DFT (r2SCAN) gives Ge migration by the vacancy mechanism in RhAl [Pm-3m] (on Al's site, paired with a vacancy of Al) (remark: this method missed its lab check; an upper bound) an activation energy of diffusion at a fixed vacancy concentration of 1.90 eV. RPBE on r2SCAN geometries gives W diffusion via vacancies in N1 Ta1 [No. 189] (substitutional on the Ta site, paired with V_Ta) (remark: the same calculation in r2SCAN missed its lab check; may not be converged with the cell's size; a lower path may be missing) an activation energy of diffusion at a fixed vacancy concentration of 3.81 eV. RPBE on r2SCAN geometries predicts that Ir diffusion via vacancies in Si1 Ti1 [No. 62] (on the Ti site, paired with a V_Ti, axes b < c < a) (remark: the same calculation in r2SCAN missed its lab check) has an activation energy of diffusion at a fixed vacancy concentration of 2.57 eV. DFT (r2SCAN) predicts that Cd diffusion via vacancies in Al1 Sc1 [No. 221] (substitutional on the Sc site, paired with V_Sc) (remark: this method missed its lab check; the whole cell distorts, so it may depend on the cell's size; an upper bound) has an activation energy of diffusion at a fixed vacancy concentration of 1.42 eV. RPBE on r2SCAN geometries predicts that La diffusion via vacancies in C1 Ti1 [No. 225] (substitutional on the Ti site, paired with V_Ti) (remark: the same calculation in r2SCAN missed its lab check; a lower path may be missing) has an activation energy of diffusion at a fixed vacancy concentration of 1.82 eV. optB86b-vdW on r2SCAN geometries predicts that K diffusion via vacancies in B2 Ti1 [No. 191] (substitutional on the Ti site, paired with V_Ti) (remark: the same calculation in r2SCAN missed its lab check; may not be converged with the cell's size) has an activation energy of diffusion at a fixed vacancy concentration of 5.27 eV. DFT (r2SCAN) gives Rh diffusion via vacancies in Al1 Os1 [No. 221] (substitutional on the Al site, paired with V_Al) (remark: this method missed its lab check; a lower, disordered structure isn't counted; an upper bound) an activation energy of diffusion at a fixed vacancy concentration of 3.78 eV. optB86b-vdW on r2SCAN geometries gives Sb migration by the vacancy mechanism in Nb2N [P-31m] (on Nb's site, paired with a vacancy of Nb) (remark: the same calculation in r2SCAN missed its lab check) an activation energy of diffusion at a fixed vacancy concentration of 2.55 eV.